DFT results

| crystal | case | method | remark | electronic energy difference (singlet minus triplet) [eV] |
|---|---|---|---|---|
| gaseous Mo(O)HCl | name: chlorohydridooxomolybdenum | PBE0-D3(BJ)//ωB97X-D3(BJ) | the singlet is spin-contaminated, so the true gap is probably about twice this | 0.33 |
| gaseous FeF(CO)2⁻ | triplet, anion of: dicarbonylfluoroiron | ωB97M-V//ωB97X-D3(BJ) | the singlet is spin-contaminated, so the true gap may differ much; spin-contaminated | 0.54 |
| gaseous Ti(NEt2)2 | name: bis(diethylamido)titanium | ωB97M-V//ωB97X-D3(BJ) | the singlet is spin-contaminated, so the true gap is probably about twice this | 0.28 |
| gaseous Ti(NMe2)(OH) | name: (dimethylamido)(hydroxo)titanium | B2GP-PLYP-D3(BJ)//ωB97X-D3(BJ) | the singlet is spin-contaminated, so the true gap is probably about twice this | 0.40 |
| gaseous VO(NH2)2⁻ | triplet, anion of: diamidooxovanadium | ωB97M-V//ωB97X-D3(BJ) | the singlet is spin-contaminated, so the true gap may differ much | 0.25 |
| gaseous Mo(NtBu)Me⁺ | triplet, cation of: (tert-butylimido)(methyl)molybdenum | ωB97M-V//ωB97X-D3(BJ) | the singlet is spin-contaminated, so the true gap is probably about twice this | 0.37 |
| gaseous CuBr2⁺ | triplet, cation of: copper dibromide | r2SCAN-D4//ωB97X-D3(BJ) | the singlet is spin-contaminated, so the true gap is probably about twice this; a ground state's spin is unsure | 0.20 |
| gaseous Ti(OMe)⁻ | triplet, anion of: methoxotitanium | ωB97M-V//ωB97X-D3(BJ) | the singlet is spin-contaminated, so the true gap is probably about twice this | 0.40 |
| gaseous MoCl4(OtBu)⁻ | triplet, anion of: (tert-butoxo)tetrachloromolybdenum | ωB97M-V//ωB97X-D3(BJ) | the singlet is spin-contaminated, so the true gap is probably about twice this | 0.33 |
| gaseous IO⁺ | triplet, cation of: iodine monoxide | PBE0-D3(BJ)//ωB97X-D3(BJ) | the singlet is spin-contaminated, so the true gap is probably about twice this | 0.33 |
| gaseous IrHCl2 | name: dichlorohydridoiridium | r2SCAN-D4//ωB97X-D3(BJ) | the singlet is spin-contaminated, so the true gap is probably about twice this | 0.22 |
| gaseous Si(NSi2H6)⁻ | triplet, anion of: (disilylamido)silicon | ωB97M-V//ωB97X-D3(BJ) | the singlet is spin-contaminated, so the true gap is probably about twice this | 0.18 |